Simulation summary

## ZrSnPt3Se10 (P3m1)
HSE06+D3(BJ) results
N(E) within ~0.4 eV of EF: 0.081 states/eV per atom

## LaLuCr2CSi2 (Cmcm)
DFT-LDA results
N(E) within ~0.4 eV of EF: 0.848 states/eV per atom

## ordered Zr0.5Ti0.5Se2 (P2/m), Bi atom occupying a Ti lattice site, substituted fraction x = 1/4
HSE06+D3(BJ) results
N(E) within ~0.4 eV of EF: 0.252 states/eV per atom

## In2GaP2As (P-3m1), neutral P monovacancy, 24-atom supercell
HSE06 hybrid DFT results
N(E) within ~0.4 eV of EF: 0.284 states/eV per atom

## Cu2InO4 (I41/a), neutral He interstitial, 28-atom supercell
r2SCAN+rVV10 results
N(E) within ~0.4 eV of EF: 0.204 states/eV per atom
spin polarisation near the Fermi level: 50.63 %
largest on-site spin moment: 0.561 μ_B

## L11 AuCu
r2SCAN+rVV10 results
N(E) within ~0.4 eV of EF: 0.295 states/eV per atom

## BaPbVO4 (Cmcm)
optPBE-vdW results
N(E) within ~0.4 eV of EF: 0.345 states/eV per atom
spin polarisation near the Fermi level: 80.43 %
largest on-site spin moment: 0.822 μ_B

## Ti2W4CN5 (P3m1), Cl atom occupying a C lattice site, substituted fraction x = 1/4
HSE06 hybrid DFT results
remark: doubtful: this method may have relaxed the cell to another structure than the given one
N(E) within ~0.4 eV of EF: 0.207 states/eV per atom

## YHf2Zr3N6 (P-1), neutral N interstitial, 36-atom supercell
DFT-LDA results
N(E) within ~0.4 eV of EF: 0.263 states/eV per atom

## Sr2Ca2Au (C2/m)
HSE12s results
N(E) within ~0.4 eV of EF: 0.856 states/eV per atom

## MoSi2-type Au2Al, Pd atom occupying an Al lattice site, substituted fraction x = 1/9
HSE12s results
N(E) within ~0.4 eV of EF: 0.222 states/eV per atom

## Ag5Pb2O6 (P-31m), As atom occupying a Pb lattice site, As doping level: 25%
r2SCAN meta-GGA results
N(E) within ~0.4 eV of EF: 0.061 states/eV per atom